compound, case, theory, remark, C_Q(⁷¹Ga) [MHz]
low-density amorphous InGaZnO4 (4.75 g/cm³), "Ga atom (bonded to 4 O at 1.81 to 1.91 Å) (the higher in coupling of 2 such), pristine, quenched model 2", HSE06 on r²SCAN geometries, such values missed their lab check; a learned potential made the glass, 18.6